compound; case; functional; remark; result
fluorine-functionalized amorphous HfO2 at a coverage of 6.7 F/nm²; "reaction Ru(tmm)(CO)3 → Ru(tmm)(CO)2* + CO (Ru(tmm)(CO)3 = tricarbonyl(trimethylenemethane)ruthenium) at a full inhibitor layer of aniline (bound by aniline → aniline*; 3.3 per nm²), less one molecule per cell,, 1.19 nm² cell"; ωB97M-V//r2SCAN+rVV10; "not checked against measurements; one patch of a glass that a learned potential made; the slab has a lower form"; "transition-state energy (relative to the separated reactants) 1.01 eV; activation barrier (from the adsorbed state) 1.76 eV; shift of the transition-state energy by the inhibitor (inhibited less uninhibited surface, each at its best site) 0.26 eV; reaction energy (from the separated reactants to the adsorbed products) 0.51 eV; reaction energy (from the separated reactants to the separated products) 0.84 eV"
bare (110) face of tungsten; "reaction Hf(NMe2)4 → C8H23HfN4* + H* (by C-H scission; Hf(NMe2)4 = tetrakis(dimethylamido)hafnium) at a full inhibitor layer of CF3C2H4SH (bound by CF3C2H4SH → C3H4SF3* + ½ H2; 6.1 per nm²), less one molecule per cell,, 1.48 nm² cell"; rev-vdW-DF2//r2SCAN+rVV10; "not checked against measurements; the reference layer relaxed to a lower form"; "transition-state energy (relative to the separated reactants) 2.27 eV; activation barrier (from the adsorbed state) 2.76 eV; shift of the transition-state energy by the inhibitor (inhibited less uninhibited surface, each at its best site) 5.31 eV; reaction energy (from the separated reactants to the adsorbed products) 0.63 eV"
bare (0001) face of ruthenium; "reaction RuO4 → RuO3* + O* at a full inhibitor layer of (dimethylamino)dimethyl(octyl)silane (bound by SiMe2(nOct)(NMe2) → SiC12H28N* + ½ H2; 1.9 per nm²), 1.57 nm² cell"; optB88-vdW//r2SCAN+rVV10; "not checked against measurements; an unconfirmed saddle"; "transition-state energy (relative to the separated reactants) -4.84 eV; shift of the transition-state energy by the inhibitor (inhibited less uninhibited surface, each at its best site) -0.28 eV"
bare (111) face of copper; "reaction [C6H6N]* + Ru(dmpd)2 → dmpd* + [C6H6N]Ru(dmpd) (Ru(dmpd)2 = bis(2,4-dimethylpentadienyl)ruthenium) at a full inhibitor layer of aniline (bound by aniline → C6H6N* + ½ H2; 5.4 per nm²), 1.48 nm² cell"; rev-vdW-DF2//r2SCAN+rVV10; "not checked against measurements; a surface atom is drawn up, over an unknown barrier; an inhibitor lifts off the surface, over an unknown barrier; from a constrained structure, not a true saddle"; "transition-state energy (relative to the separated reactants) 2.84 eV; activation barrier (from the adsorbed state) 3.30 eV"
pristine (100) surface of TiN; "reaction [C2H5S]* + Mo(CO)6 → [C2H5S]Mo(CO)5* + CO at a full inhibitor layer of diethyl sulfide (bound by Et2S → C2H5S* + C2H5*; 2.2 per nm²), less one molecule per cell,, 1.78 nm² cell"; rev-vdW-DF2//r2SCAN+rVV10; "not checked against measurements; an unconfirmed saddle"; "transition-state energy (relative to the separated reactants) 0.22 eV; activation barrier (from the adsorbed state) 1.00 eV"
a-SiO2 with an OH site density of 4.1 sites/nm²; "reaction Ru(tmm)(CO)3 → Ru(tmm)(CO)2* + CO (Ru(tmm)(CO)3 = tricarbonyl(trimethylenemethane)ruthenium) at a full inhibitor layer of phenylphosphonic acid (bound by PhPO3H2 + OH* → PC6H6O3* + H2O; 3.4 per nm²), less one molecule per cell,, 1.45 nm² cell"; optB88-vdW//r2SCAN+rVV10; "not checked against measurements; a higher saddle may lie on the way; from a constrained structure, not a true saddle; one patch of a glass that a learned potential made; the constraint may raise the top; the slab has a lower form"; "transition-state energy (relative to the separated reactants) 2.28 eV; activation barrier (from the adsorbed state) 3.33 eV; shift of the transition-state energy by the inhibitor (inhibited less uninhibited surface, each at its best site) 1.58 eV"